Calculated properties

hexagonal ordered Ba₀.₅Ca₀.₅Se (P6₃/mmc) was studied in MACE-MPA-0 (machine-learned potential), where its lowest q = 0 optical phonon frequency ν_opt (minus sign if imaginary) equals 48.07 cm⁻¹.
rhombohedral SrBi₂SnO₆ (R3) (under an applied pressure of 4 GPa) was studied in DFT (r2SCAN), where its lowest q = 0 optical phonon frequency ν_opt (minus sign if imaginary) equals 80.52 cm⁻¹, its ε_∞ (isotropic average) equals 5.212, its mean long-wavelength refractive index equals 2.283 and its birefringence (n_e − n_o) equals -0.087.
Within DFT (PBEsol), Cs2NaCdF6 (Fm-3m) (+3.6% biaxial strain in the (001) plane) is found to have a lowest q = 0 optical phonon frequency ν_opt (minus sign if imaginary) of 54.04 cm⁻¹.
Within MACE-MPA-0 (machine-learned potential), tetragonal NbNiCu₂ (P4mm) (remark: doubtful: it relaxed to a cell whose proportions differ from the given one's by over 8%) is found to have a lowest q = 0 optical phonon frequency ν_opt (minus sign if imaginary) of 114.0 cm⁻¹.